DFT results

Compound, Symmetry, Method, Result
Tm6BiO12, #148, r2SCAN, nearest neighbours (Bi–O) 2.10 Å; nearest neighbours (Tm–O) 2.18 Å
CrMnAs2, #164, r2SCAN + spin-orbit coupling, spin magnetisation 1.15 T
Sr2PdAgN, #123, r2SCAN, reflectance (450 nm) 44 %; reflectance (550 nm) 42 %; reflectance (633 nm) 40 %; reflectance (650 nm) 40 %
Tl2PbCrCl6, #2, r2SCAN+U+rVV10 shifted to the HSE06 gap, onset of direct absorption at 1 per μm 2.95 eV; calculated onset above band gap 0.19 eV; onset of direct absorption at 10 per μm 4.35 eV; direct absorption at 589 nm 0.00 per μm; efficiency of an ideal solar cell 0.5 μm thick by direct absorption 1.9 %
TaPd8Au2, #12, r2SCAN, interband ε2 (3 eV) 15; interband ε2 (5 eV) 5.7
BaPdZn3, #221, r2SCAN, reflectance (450 nm) 55 %; reflectance (550 nm) 53 %; reflectance (633 nm) 43 %; reflectance (650 nm) 42 %
Rh4InBi12, #204, r2SCAN+rVV10, nearest neighbours (Rh–Bi) 2.71 Å; nearest neighbours (In–Bi) 3.59 Å
NaPuO2, #15, r2SCAN, effective density of valence states at 300 K 3.2e+20 per cm³; distance to the next valence band of its spin 0.05 eV
Ra2YbSbO6, #225, r2SCAN, volume 15.2 Å³ per atom
MgAu7Al2, #139, r2SCAN, mean Bader basin volume (Mg) 5.7 Å³; mean Bader basin volume (Au) 23.3 Å³; mean Bader basin volume (Al) 5.5 Å³
PbFCl-type europium oxychloride, #129, r2SCAN, reflectance (450 nm) 10 %; reflectance (550 nm) 12 %; reflectance (633 nm) 13 %; reflectance (650 nm) 13 %
C13H16N2O2S, #2, r2SCAN+rVV10 shifted to the HSE06 gap, onset of direct absorption at 1 per μm 3.46 eV; calculated onset above band gap 0.22 eV; onset of direct absorption at 10 per μm 3.60 eV; direct absorption at 589 nm 0.00 per μm; efficiency of an ideal solar cell 0.5 μm thick by direct absorption 1.4 %
Ag(C4H4N2)(NO2), #15, r2SCAN+rVV10, calculated band gap 1.69 eV
TaAl4, #87, r2SCAN, interband ε2 (3 eV) 21; interband ε2 (5 eV) 13
Rb2CdZn2S4, #12, r2SCAN+rVV10, mean electron effective mass 0.27 electron masses
Ca3PtZn3, #12, r2SCAN, elastic constant (C46) 2.5 GPa